gaseous InH3(SMe2), name: (dimethyl sulfide)trihydridoindium by ωB97X-D3(BJ) => θ$_{max}$(H–In–S) 99 deg